half-Heusler ScPtSb (F-43m)
functional: r²SCAN
lowest E_f (antisite pair): 4.89 eV

half-Heusler FeSbV
functional: r²SCAN
lowest E_f (antisite pair): 2.07 eV

Ag3NbS4 (P-43m, #215)
functional: r²SCAN
lowest E_f (antisite pair): 3.07 eV

C1b MnNiSb
functional: r²SCAN
lowest E_f (antisite pair): 2.00 eV

CoTaTe2 (P3m1)
functional: r²SCAN
lowest E_f (antisite pair): 4.39 eV

Co2GeZr (Fm-3m, #225)
functional: r²SCAN
lowest E_f (antisite pair): 3.00 eV

Ag2CdGa2S5 (P21)
functional: r²SCAN
lowest E_f (antisite pair): 0.11 eV